Simulation summary

With RPBE, we obtain for S grain-boundary diffusion in fcc Ir along the Σ5 (210)[001] symmetric tilt boundary (remark: the same calculation in r2SCAN missed its lab check) an energy of substitutional S relative to the lowest-energy S configuration there of 0.00 eV, an energy of substitutional S paired with an Ir-site vacancy, relative to the lowest-energy S state there of 0.62 eV and an energy difference between the S interstitial or interstitialcy and the most stable state of S there of 0.45 eV.